compound	system	theory	calculated VBM–CBM gap [eV]
ordered GaSe0.5S0.5	isolated sheet, +1% in-plane biaxial strain	DFT (LDA)	2.1